DFT results

1. surface-hydroxylated m-HfO2(001) (7.6 OH_br/nm²), surface Hf atom (bonded to 6 O, and to N of the adsorbate; 1.1 Å below the adsorbate-free surface's top heavy atom) beside intact adsorbed N2H4, coverage 0.95 per nm²: r2SCAN ΔSCF on r2SCAN+rVV10 geometries (remark: its lab check passed, but had no case like this; less sure for a transition metal in a compound) Hf 4f7/2 BE shift from the substrate signal -0.01 eV, Hf 4f7/2 core-level shift excluding final-state screening, relative to the same line of the substrate -0.22 eV, Hf 4f7/2 XPS shift due to final-state effects, measured from the substrate's own peak 0.21 eV